{"compound": "hydroxylated (101) face of α-cristobalite SiO2 with 4.9 OH nm⁻² present as single silanols", "system": "band of the C-H stretch of CH bonded to two C and Hf (10 modes per cell) at the reacting site after the step O-H* + HfCp2Me2 → O-Hf(C5H5)2Me* + CH4, 1.6 nm² surface cell", "method": "rev-vdW-DF2", "remark": "the product may have lower forms", "mean length of the stretching bonds [Å]": 1.089}
{"compound": "amorphous InGaZnO4 with 6.9 OH per nm²", "system": "band of the Ga-O stretch of O bonded to Ga and Mo (mixed with the Mo-O stretch of O bonded to Ga and Mo; the higher in wavenumber of 2 such; one mode per cell) at the reacting site after the step O-H* + O-MoO2Cl* → (O)2MoO2* + HCl (earlier: MoO2Cl2 binds at O-H and loses Cl as HCl), 1.2 nm² cell", "method": "rev-vdW-DF2", "remark": "one small patch, and a learned potential made the glass; the product may have lower forms", "mean length of the stretching bonds [Å]": 1.836}
{"compound": "otherwise H-covered Si(110)", "system": "band of the Si-H stretch of SiH3 bonded to Si (2 modes per cell) at the reacting site after the step Si2H6(g) → Si2H5* + H* (at two bonded surface atoms (bare Si and bare Ge)), 1.3 nm² cell", "method": "PBEsol", "remark": "the product may have lower forms", "mean length of the stretching bonds [Å]": 1.501}
{"compound": "OH-terminated monoclinic HfO2(001) (7.6 bridging OH nm⁻²)", "system": "band of the antisymmetric Mo-O stretch of O bonded to two Hf and Mo (mixed with the symmetric Hf-O stretch of O bonded to two Hf and Mo; the lower in wavenumber of 2 such; one mode per cell) at the reacting site after the step O-H* + O-MoO2Cl* → (O)2MoO2* + HCl (earlier: MoO2Cl2 binds at O-H and loses Cl as HCl), 1.1 nm² surface cell", "method": "r²SCAN+rVV10", "remark": "the product may have lower forms", "mean length of the stretching bonds [Å]": 1.981, "Cartesian force constant between the bond's two atoms (along the bond) [eV/Å²]": 9.7}